Computed values

## Pd7Pt2 (P-62m, #189)
PET-OMAD-S (machine-learned potential) results
elastic modulus C44: 28.28 GPa
Poisson's ratio ν_H in the Hill approximation: 0.399
longitudinal sound velocity v_l (polycrystalline): 4.367 km s⁻¹
speed of sound (shear waves, polycrystal): 1.788 km s⁻¹
Debye temperature Θ_D from the average sound velocity: 245.4 K

## WCo2Si2 (I4/mmm, #139)
MACE-MPA-0 (machine-learned potential) results
elastic modulus C44: 106.2 GPa
Poisson's ratio ν_H in the Hill approximation: 0.399
longitudinal sound velocity v_l (polycrystalline): 5.848 km s⁻¹
speed of sound (shear waves, polycrystal): 2.399 km s⁻¹
Debye temperature Θ_D from the average sound velocity: 356.7 K